Calculated properties

Compound; Symmetry; Case; Functional; Remark; Result; expt.
Y₂C₃N₆; C2/m, monoclinic; -1% uniaxial strain along [010]; PBEsol; -; "elastic strain energy 0.475 meV/atom; uniaxial normal stress (compression negative) -1.080 GPa"; -
K2HgSiSSe3; Cm; -; r2SCANh; -; "optical absorption threshold at 10 per micron 2.805 eV; optical reflectivity at a wavelength of 589 nm 19.24 %; refractive index n (λ = 589 nm) 2.562; extinction coefficient k at 589 nm 0.003; refractive index n (λ = 193 nm) 2.151; extinction coefficient k at 193 nm 1.056"; -
PuZn2; Fd-3m; -; LDA; -; heat of formation -0.21 eV/atom; -
MoCoPt₂; P4/mmm, tetragonal; -; EAM (force field); -; "arithmetic mean of the Voigt and Reuss shear moduli 62.89 GPa; Hill Young's modulus E_H 172.8 GPa; c11 259.4 GPa; c12 205.2 GPa; c13 206.8 GPa; c33 297.1 GPa"; -
Y₄PtGa₃; Imm2, orthorhombic; at 1.5 GPa; r2SCAN; -; "maximum first-shell Pt–neighbour separation r_max 3.030 angstrom; relative volume change -1.817 %"; -
Ba₂In₂P₂O; I4/mmm, tetragonal; -; r2SCAN-L; -; average volume per atom 25.5 Å³/atom; -
NbWMoS6; P3m1; -3% uniaxial strain along [11-20]; HSE06+D3(BJ); -; computed band gap 0.00 eV; -
BaSrRhSn; R3m, rhombohedral; -; LAK; -; "average DOS within approximately ±0.2 eV of the Fermi level 0.963 states/eV per atom; average v_F 3.025 10⁵ m/s"; -
Ga₄Al₃InAs₆Sb₂; Cm, monoclinic; -1.2% uniaxial strain along [100]; PET-MAD-S 1.6 (machine-learned potential); -; average volume per atom 24.9 Å³/atom; -
VHf₃S₄Te₄; P3m1, trigonal; -; LDA; -; "average DOS within approximately ±0.4 eV of the Fermi level 0.427 states/eV per atom; spin polarisation near the Fermi level 29.24 %; maximum local spin moment 1.366 Bohr magnetons"; -
SbP3Se6; P21/m; -; PET-OMat-S+D3(BJ) (machine-learned potential); -; lowest zone-centre optic mode frequency (negative when imaginary) 21.15 1/cm; -
SnSe2; R-3m; -; TPSS; doubtful: it includes the strain energy of another functional's geometry; heat of formation -0.38 eV/atom; SnSe2 (P-3m1): formation enthalpy = -124.7 kJ/mol (298 K)